Simulation summary

We ran DFT-r2SCAN on Hf2PdSb (P21/m, No. 11) and found that its average partial charge on hafnium by Bader partitioning is 1.55 e, its average partial charge on palladium by Bader partitioning is -1.82 e and its average partial charge on antimony by Bader partitioning is -1.29 e. We ran r2SCAN+rVV10 on Ga2Te2Se (Cc) and found that its average partial charge on gallium by Bader partitioning is 0.81 e, its average partial charge on tellurium by Bader partitioning is -0.45 e and its average partial charge on selenium by Bader partitioning is -0.73 e. When ZrNb2 (I4/mmm) is calculated with DFT-r2SCAN, the average partial charge on zirconium by Bader partitioning is 0.82 e and the average partial charge on niobium by Bader partitioning is -0.41 e. We ran DFT-r2SCAN on Ca2Y3Si3O13 (P63/m, No. 176) and found that its average partial charge on calcium by Bader partitioning is 1.64 e, its average partial charge on yttrium by Bader partitioning is 2.31 e, its average partial charge on silicon by Bader partitioning is 3.30 e and its average partial charge on oxygen by Bader partitioning is -1.55 e. When TiPd6Cu2 (C2/m) is calculated with DFT-r2SCAN, the average partial charge on titanium by Bader partitioning is 1.59 e, the average partial charge on palladium by Bader partitioning is -0.31 e and the average partial charge on copper by Bader partitioning is 0.13 e. When LuAsSe (Pnma, No. 62) is calculated with DFT-r2SCAN, the average partial charge on lutetium by Bader partitioning is 1.85 e, the average partial charge on arsenic by Bader partitioning is -0.58 e and the average partial charge on selenium by Bader partitioning is -1.27 e. When BaMgIrIn2 (P4/mmm, No. 123) is calculated with DFT-r2SCAN, the average partial charge on barium by Bader partitioning is 1.07 e, the average partial charge on magnesium by Bader partitioning is 1.36 e, the average partial charge on iridium by Bader partitioning is -2.36 e and the average partial charge on indium by Bader partitioning is -0.04 e. When CuSbTe2 (Pna21) is calculated with r2SCAN+rVV10, the average partial charge on copper by Bader partitioning is 0.21 e, the average partial charge on antimony by Bader partitioning is 0.53 e and the average partial charge on tellurium by Bader partitioning is -0.37 e. We ran DFT-r2SCAN on CuAu6Al (I4/mmm, No. 139) and found that its average partial charge on copper by Bader partitioning is 0.32 e, its average partial charge on gold by Bader partitioning is -0.39 e and its average partial charge on aluminum by Bader partitioning is 2.02 e. When YScGe2 (Pmc21) is calculated with DFT-r2SCAN, the average partial charge on yttrium by Bader partitioning is 1.53 e, the average partial charge on scandium by Bader partitioning is 1.45 e and the average partial charge on germanium by Bader partitioning is -1.49 e. When Pd4Pt4Te (I4/mmm, No. 139) is calculated with DFT-r2SCAN, the average partial charge on palladium by Bader partitioning is 0.02 e, the average partial charge on platinum by Bader partitioning is -0.18 e and the average partial charge on tellurium by Bader partitioning is 0.63 e. We ran DFT-r2SCAN on RhPd6Zn5 (Cmmm, No. 65) and found that its average partial charge on rhodium by Bader partitioning is -0.19 e, its average partial charge on palladium by Bader partitioning is -0.38 e and its average partial charge on zinc by Bader partitioning is 0.50 e. We ran DFT-r2SCAN on Rh2ZnAl (P4/mmm, No. 123) and found that its average partial charge on rhodium by Bader partitioning is -1.28 e, its average partial charge on zinc by Bader partitioning is 0.45 e and its average partial charge on aluminum by Bader partitioning is 2.10 e. When RbAuPuTe3 (Cmcm, No. 63) is calculated with r2SCAN+rVV10, the average partial charge on rubidium by Bader partitioning is 0.79 e, the average partial charge on gold by Bader partitioning is -0.40 e, the average partial charge on plutonium by Bader partitioning is 1.60 e and the average partial charge on tellurium by Bader partitioning is -0.66 e. When SrAgIn4 (Cmcm, No. 63) is calculated with DFT-r2SCAN, the average partial charge on strontium by Bader partitioning is 1.35 e, the average partial charge on silver by Bader partitioning is -0.68 e and the average partial charge on indium by Bader partitioning is -0.17 e. When Mg3Cr2Si3O12 garnet is calculated with r2SCAN+U, the average partial charge on magnesium by Bader partitioning is 1.79 e, the average partial charge on chromium by Bader partitioning is 1.93 e, the average partial charge on silicon by Bader partitioning is 3.30 e and the average partial charge on oxygen by Bader partitioning is -1.60 e. When FrGdHgSe3 (Cmcm, No. 63) is calculated with r2SCAN+rVV10, the average partial charge on francium by Bader partitioning is 0.82 e, the average partial charge on gadolinium by Bader partitioning is 1.87 e, the average partial charge on mercury by Bader partitioning is 0.24 e and the average partial charge on selenium by Bader partitioning is -0.98 e. When VFeRuGe (F-43m) is calculated with DFT-r2SCAN, the average partial charge on vanadium by Bader partitioning is 1.05 e, the average partial charge on iron by Bader partitioning is 0.01 e, the average partial charge on ruthenium by Bader partitioning is -0.90 e and the average partial charge on germanium by Bader partitioning is -0.16 e. When Mg2Ni3Cu (R-3m, No. 166) is calculated with DFT-r2SCAN, the average partial charge on magnesium by Bader partitioning is 1.59 e, the average partial charge on nickel by Bader partitioning is -0.84 e and the average partial charge on copper by Bader partitioning is -0.66 e. When BaMg6Sn6 (Immm, No. 71) is calculated with DFT-r2SCAN, the average partial charge on barium by Bader partitioning is 1.15 e, the average partial charge on magnesium by Bader partitioning is 1.47 e and the average partial charge on tin by Bader partitioning is -1.66 e. We ran DFT-r2SCAN on Ta2ReBe2 (P4/mbm, No. 127) and found that its average partial charge on tantalum by Bader partitioning is 0.86 e, its average partial charge on rhenium by Bader partitioning is -2.73 e and its average partial charge on beryllium by Bader partitioning is 0.94 e. We ran DFT-r2SCAN on GdNiP (P63/mmc, No. 194) and found that its average partial charge on gadolinium by Bader partitioning is 1.63 e, its average partial charge on nickel by Bader partitioning is -0.43 e and its average partial charge on phosphorus by Bader partitioning is -1.21 e. When Ni2RuSe4 (P-1) is calculated with DFT-r2SCAN, the average partial charge on nickel by Bader partitioning is 0.44 e, the average partial charge on ruthenium by Bader partitioning is 0.43 e and the average partial charge on selenium by Bader partitioning is -0.33 e. When Eu2MgNpO6 (C2/m) is calculated with r2SCAN+U, the average partial charge on europium by Bader partitioning is 1.86 e, the average partial charge on magnesium by Bader partitioning is 1.76 e, the average partial charge on neptunium by Bader partitioning is 2.60 e and the average partial charge on oxygen by Bader partitioning is -1.35 e. We ran r2SCAN+rVV10 on K3Tl2GaBr6 (C2/m, No. 12) and found that its average partial charge on potassium by Bader partitioning is 0.83 e, its average partial charge on thallium by Bader partitioning is 0.67 e, its average partial charge on gallium by Bader partitioning is 0.68 e and its average partial charge on bromine by Bader partitioning is -0.75 e. We ran DFT-r2SCAN on WMoRu6 (P-6m2, No. 187) and found that its average partial charge on tungsten by Bader partitioning is 0.89 e, its average partial charge on molybdenum by Bader partitioning is 0.84 e and its average partial charge on ruthenium by Bader partitioning is -0.29 e. We ran DFT-r2SCAN on LiTa3Ir4Sb4 (I-42m, No. 121) and found that its average partial charge on lithium by Bader partitioning is 0.87 e, its average partial charge on tantalum by Bader partitioning is 1.54 e, its average partial charge on iridium by Bader partitioning is -1.56 e and its average partial charge on antimony by Bader partitioning is 0.18 e. When Ba5VN5 (C2/m, No. 12) is calculated with r2SCAN+rVV10, the average partial charge on barium by Bader partitioning is 1.27 e, the average partial charge on vanadium by Bader partitioning is 1.85 e and the average partial charge on nitrogen by Bader partitioning is -1.64 e. When GdOsRhSi2 (I-4m2, No. 119) is calculated with DFT-r2SCAN, the average partial charge on gadolinium by Bader partitioning is 1.67 e, the average partial charge on osmium by Bader partitioning is -1.63 e, the average partial charge on rhodium by Bader partitioning is -1.03 e and the average partial charge on silicon by Bader partitioning is 0.50 e. We ran r2SCAN+U+rVV10 on NiMn2O6 (C2/m, No. 12) and found that its average partial charge on nickel by Bader partitioning is 1.54 e, its average partial charge on manganese by Bader partitioning is 1.99 e and its average partial charge on oxygen by Bader partitioning is -0.92 e. When Mg17MnAl11 (Cm, No. 8) is calculated with DFT-r2SCAN, the average partial charge on magnesium by Bader partitioning is 1.37 e, the average partial charge on manganese by Bader partitioning is -2.47 e and the average partial charge on aluminum by Bader partitioning is -1.89 e. We ran DFT-r2SCAN on Ca3Pt4Cd8 (Fm-3m, No. 225) and found that its average partial charge on calcium by Bader partitioning is 1.40 e, its average partial charge on platinum by Bader partitioning is -1.31 e and its average partial charge on cadmium by Bader partitioning is 0.13 e.